First-principles data

## D022 MoNi$_{3}$
PBEsol results
energy of formation: -0.1 eV/atom

## monoclinic HfMoSe4 in C2/m
r²SCAN results
remark: doubtful: it includes the strain energy of another functional's geometry
energy of formation: -1.0 eV/atom

## ordered InAs$_{0.5}$Sb$_{0.5}$ in I$\bar{4}$2d, #122
HSE06 results
energy of formation: -0.3 eV/atom

## ScCuOSe in P4/nmm, #129
LDA results
remark: doubtful: it includes the strain energy of another functional's geometry
energy of formation: -2.0 eV/atom

## Bi2O2S in P-3m1
r²SCAN results
energy of formation: -1.0 eV/atom

## Zr$_{5}$MoN$_{6}$ in P$\bar{6}$m2, #187
WC results
remark: doubtful: it includes the strain energy of another functional's geometry
energy of formation: -1.8 eV/atom

## Zr$_{2}$AlC in R$\bar{3}$m, #166
LAK results
remark: doubtful: it includes the strain energy of another functional's geometry
energy of formation: -0.7 eV/atom

## Li2CdGeSe2Te2 in C2
r²SCAN results
remark: doubtful: it includes the strain energy of another functional's geometry
energy of formation: -0.7 eV/atom

## Mg$_{4}$CuAg in P4/mmm, #123
r²SCAN results
energy of formation: -0.1 eV/atom

## EuLa2O4I in P4/mmm
PBEsol results
energy of formation: -3.1 eV/atom

## ordered In$_{0.2}$Al$_{0.8}$Sb in Cm, #8
PBEsol+D3(BJ) results
energy of formation: 0.0 eV/atom

## Cd$_{6}$MgS$_{7}$ in R3m, #160
AM05 results
remark: doubtful: it includes the strain energy of another functional's geometry
energy of formation: -0.7 eV/atom

## Ti$_{4}$Ag$_{3}$Hg in I4/mmm, #139
r²SCAN results
energy of formation: 0.1 eV/atom

## MgHg$_{2}$SSe$_{2}$ in Cmc2$_{1}$, #36
SCAN results
remark: doubtful: it includes the strain energy of another functional's geometry
energy of formation: -0.6 eV/atom

## ordered In$_{0.625}$Ga$_{0.375}$N in Cm, #8
r²SCAN+rVV10 results
energy of formation: -0.3 eV/atom

## CuAg$_{2}$In in I4/mmm, #139
r²SCAN results
energy of formation: 0.0 eV/atom

## PdCuSb$_{2}$ in P$\bar{3}$m1, #164
r²SCAN+SOC results
energy of formation: -0.2 eV/atom

## Hf$_{2}$Ta$_{3}$VC$_{6}$ in P3m1, #156
r²SCAN+SOC results
energy of formation: -0.8 eV/atom

## ordered Ga$_{0.75}$Al$_{0.25}$As in P3m1, #156
PBEsol results
energy of formation: -0.3 eV/atom

## LiMgIrSn in F$\bar{4}$3m, #216
PBEsol results
energy of formation: -0.5 eV/atom

## Pt$_{3}$C in R$\bar{3}$c, #167
MS-B86bl results
energy of formation: 0.4 eV/atom

## TiMoPd in P4/nmm, #129
HSE06 results
energy of formation: -0.5 eV/atom

## PbTe$_{3}$ in P4/mmm, #123
SevenNet-0 (machine-learned potential) results
energy of formation: -0.2 eV/atom

## ordered In$_{0.25}$Ga$_{0.5}$Al$_{0.25}$Sb in Amm2, #38
PBEsol results
energy of formation: -0.1 eV/atom